First-principles data

| compound | space group | system | method | remark | result |
|---|---|---|---|---|---|
| Nb2Cu3Ag | P-6m2, #187 | - | r2SCAN meta-GGA | - | volume per atom 14.5 A^3/atom |
| CaCd2PdPt | Cmcm | - | PET-MAD-S 1.6 (machine-learned potential) | without LO-TO splitting | highest-frequency Γ mode without LO–TO splitting 207 1/cm |
| Pb3Ge7 | R3m, #160 | at the lattice parameters of Sn3Ge7 | r2SCAN meta-GGA | - | mean nearest-neighbour distance 2.528 Å; average of the 4 shortest interatomic distances from the Pb site 2.743 Å |
| In2WO6 | P-31m, #162 | - | HSE06 hybrid DFT | - | crystal density 8.001 g/cm^3; mean nearest-neighbour distance 1.973 Å; unit cell dimension a 5.246 Å; c 4.437 Å; average distance from In to its 6 nearest neighbors 2.161 Å |
| PdInSb | Fmmm, #69 | - | SG4 | - | ΔE_f -0.36 eV atom⁻¹ |
| YInOSe2 | P4/nmm, #129 | - | DFT (PBEsol) | - | shear modulus (VRH average) 33.19 GPa; E_Hill 87.08 GPa; VRH Poisson's ratio 0.312; polycrystalline longitudinal sound velocity 4.478 km/s; transverse wave speed c_T in a polycrystalline solid 2.341 km/s |
| Ti2InN | P63/mmc | - | optB88-vdW | doubtful: it includes the strain energy of another functional's geometry | ΔE_f -1.18 eV atom⁻¹ |
| Au2Sb | P63/mmc | - | DFT (PBEsol) | - | intrinsic resistivity at 300 K 14.6 micro-ohm cm |
| CuAg2Al3O6 | C2/m, #12 | - | DFT (PBEsol) | - | ΔE_f -2.08 eV atom⁻¹ |
| Gd3TiO | P-4m2, #115 | - | DFT (PBEsol) | doubtful | ΔE_f -1.08 eV atom⁻¹ |
| wurtzite SiGe | P63mc | -2.4% biaxial strain in the (0001) plane | r2SCAN meta-GGA | - | strain energy per atom 17.86 meV/atom; average in-plane stress (tensile positive) -5.717 GPa |
| Co3Ge | Pm-3m, #221 | - | HSE06 hybrid DFT | - | density of states within about 0.2 eV of the Fermi energy 0.269 states/eV per atom; spin polarization near E_F 4.49 %; maximum local spin moment 1.744 Bohr magnetons |
| LiSc2O3H | Immm, #71 | - | HSE06 hybrid DFT | - | calculated smallest direct gap 3.925 eV; harmonic mean of the directional hole effective masses 0.711 m₀ |
| MgLa3Y2 | P4/mmm, #123 | uniaxially strained by -1.5% along [110] | r2SCAN meta-GGA | doubtful: it relaxed to a cell whose proportions differ from the given one's by over 8% | volume per atom 34.2 A^3/atom |
| Li2TeF6 | P-31m, #162 | - | DFT-LDA | - | electron band mass 1.36 m₀ |
| Ba2LaNbO6 | C2/m | -2% uniaxial strain along [100] | DFT (PBEsol) | - | lowest ω_opt(Γ) (< 0 if imaginary) 65.74 1/cm |